When RbNaSn2Cl6 (space group R3) is calculated with PBEsol (remark: without LO-TO splitting), the maximum zone-center phonon frequency (no LO-TO splitting) is 244 1/cm.